Computed values

| crystal | symmetry | case | functional | remark | ⁹¹Zr isotropic hyperfine coupling constant [MHz] |
|---|---|---|---|---|---|
| monoclinic ZrO2 | P21/c | C on O's site next to C on O's site, charge +1, spin 1/2, on the O site with 3 Zr at a mean 2.09 Å and the O site with 3 Zr at a mean 2.09 Å, about C1 symmetry, nucleus: Zr with 6 O at 2.06 to 2.22 Å and 1 C at 2.38 Å, 2.38 Å from the atom with the most spin | HSE06 hybrid DFT | hardly checked against measurements for such a metal; much of the isotropic part may be the PAW potential's error; the isotropic part is numerically unsure by about 3 MHz; the orbital term is left out, and may be large; the isotropic part lacks core polarization | 12.9 |